MgNbSb in P4/nmm by rSCAN → E_f -0.35 eV per atom
cubic Ca₂AuGa in No. 225 by SCAN → average volume per atom 23.3 A^3/atom
tetragonal TiTa₂Mn in No. 123 by r2SCAN meta-GGA (remark: without LO-TO splitting) → highest-frequency Γ mode without LO–TO splitting 277 cm^-1
hexagonal TlCoCl₃ in No. 194, -2.4% (10-10) biaxial strain by PET-OMat-S (machine-learned potential) (remark: without LO-TO splitting) → highest-frequency Γ mode without LO–TO splitting 260 cm^-1
Au3Al in P63/mmc by GGA-PBEsol → DOS within ~0.2 eV of E_F 0.315 states/eV per atom
monoclinic RbKAuSb in No. 11 by GGA-PBEsol → K_0 18 GPa
orthorhombic Zn₄SSeTe₂ in No. 38 by PET-OMat-S (machine-learned potential) → E_f -0.58 eV per atom
trigonal RbCsZn₂As₂ in No. 164 by GGA-PBEsol → theoretical E_g^dir 0.328 eV
tetragonal Zr₃AgZn₂ in No. 123 by r2SCAN meta-GGA (remark: doubtful: it relaxed to a cell whose proportions differ from the given one's by over 8%) → average volume per atom 18.9 A^3/atom
cubic MgZrIrAl in No. 216 by HSE06 hybrid DFT (remark: without LO-TO splitting) → highest-frequency Γ mode without LO–TO splitting 341 cm^-1
tetragonal Cu₂Rh₃Al₅ in No. 123 by MACE-MPA-0 (machine-learned potential) → elastic modulus C44 96.70 GPa, Poisson's ratio (Hill) 0.305, aggregate compressional wave velocity V_P 6.043 km s⁻¹, polycrystalline transverse sound velocity 3.200 km s⁻¹, Debye characteristic temperature from elastic data 448.9 K
tetragonal SrLa₂O₂F₄ in No. 139 by GGA-PBEsol → average volume per atom 14.5 A^3/atom
rhombohedral MgLaAgAu in No. 160 by GGA-PBEsol → average volume per atom 22.8 A^3/atom
tetragonal MoRhCu₂ in No. 123 by r2SCAN meta-GGA → DOS within ~0.2 eV of E_F 1.126 states/eV per atom, mean magnitude of the group velocity on the Fermi surface 3.045 10⁵ m/s, ħω_p (directional average) 5.425 eV, intraband plasma frequency ω_p (E ∥ ab) 5.900 eV, intraband plasma frequency ω_p (E ∥ c) 4.320 eV, ρ × λ (directional average) 6.641 10⁻¹⁶ Ω m²
trigonal NaIrSe₂ in No. 164 by PET-OMat-S (machine-learned potential) → K_0 60 GPa
TaAu3 in Pmmn by HSE06 hybrid DFT → DOS within ~0.2 eV of E_F 0.242 states/eV per atom